Computed values

## α-Ga2O3 (No. 167), interstitial Au atom
DD-RSH-CAM results
remark: this charge state isn't settled
nearest-neighbour Au–O distance, charge state +1: 2.07 angstrom
nearest-neighbour Au–O distance, charge state -1: 2.28 angstrom

## zinc-blende SiGe (F-43m), Re on Si's site, an ordered alloy, charge +1, spin 1, about Td symmetry, nucleus: Si with 4 Ge at 2.40 Å, 7.85 Å from the atom with the most spin, mean of 12 alike
PBEsol on HSE06 geometries results
remark: another electronic state than HSE06's; not a gapped ground state in this method
spin density integrated over the atom's Voronoi cell: 0.005 electrons

## non-crystalline Ga-Zn oxide of metal composition Ga:Zn = 1:5, O atom (bonded to 4 Zn; 4.00 Å from the defect) at interstitial H (charge +1; as a hydroxyl; nearest metals Zn at 2.4 Å, Ga at 2.5 Å, Zn at 2.6 Å, Zn at 2.6 Å and Zn at 2.8 Å)
r2SCAN results
remark: not checked against measurements; a learned potential made the glass; includes a lasting rearrangement of the glass; without the cell's charged background, about 0.2 eV higher per unit of positive charge; with the core hole its sign may differ
initial-state O 1s core-level shift (CLS) from the mean O binding energy in the defect-free film: 0.34 eV
initial-state O 1s core-level binding energy shift relative to the same atom in the defect-free structure: 0.06 eV

## AlAs (F-43m) with Ge on 6.25% of the As sites (1.4×10²¹ cm⁻³), periodic array of neutral dopants, at the undoped r2SCAN lattice, no spin-orbit coupling
TASK on r2SCAN geometries results
remark: the same calculation in HSE06 missed its lab check
computed dopant-induced band-gap change ΔEg between host-derived band edges: -0.244 eV

## amorphous indium gallium zinc oxide with an atomic ratio of In:Ga:Zn = 5:1:3, O atom (bonded to 2 In and 1 Ga; 2.55 Å from the defect) at an O vacancy (charge +2; the missing O was bonded to 1 In, 1 Ga and 1 Zn; nearest metals Ga at 1.8 Å, Zn at 2.1 Å, In at 2.4 Å, Zn at 3.3 Å and In at 3.4 Å)
HSE06 on r2SCAN geometries results
remark: such values missed their lab check; a learned potential made the glass
¹⁷O quadrupole coupling C_Q (eQV_zz/h): 5.72 MHz

## a single Fe adatom at a close-packed step of Rh(100)
transition-state theory on PBEsol results
remark: the same calculation in r2SCAN+rVV10 missed its lab check on barriers
single-path hop rate of a step-attached adatom along the step foot at 25 °C: 3.0 s⁻¹
single-path hop rate of a step-attached adatom along the step foot at 100 °C: 910 s⁻¹
single-path hop rate of a step-attached adatom along the step foot at 250 °C: 610000 s⁻¹
single-path hop rate of a step-attached adatom along the step foot at 400 °C: 2.2e+07 s⁻¹

## the reaction AlH3(N(CH3)3)* → AlH2(N(CH3)3)* + H* on Ru(0001) precovered with 3.1 Me-amd per nm², 1.59 nm² cell, Me-amd: N,N'-dimethylacetamidinate
harmonic transition-state theory on rev-vdW-DF2 results
remark: this method missed its lab check on clean surfaces' barriers; may be too fast, as any rise to the separated fragments isn't counted
200 °C forward rate constant, log10(k/s⁻¹): 12.2
300 °C forward rate constant, log10(k/s⁻¹): 12.4
400 °C forward rate constant, log10(k/s⁻¹): 12.6
log10 of the unblocked reaction probability per gas-surface encounter at 300 °C (no blocking by the layer): 0.0

## diamond cubic Si (Fd-3m), Au on Si's site next to interstitial Na, charge +1, spin 1/2, about Cs symmetry, nucleus: Si with 4 Si at 2.35 to 2.47 Å and 1 Na at 2.77 Å, 4.46 Å from the atom with the most spin, mean of 2 alike
r2SCAN on HSE06 geometries results
remark: the ground state is unsure; the isotropic part lacks core polarization
isotropic part of the ²⁹Si hyperfine tensor: -11.0 MHz
A_dip(²⁹Si) (A∥ = A_iso + 2A_dip): -2.51 MHz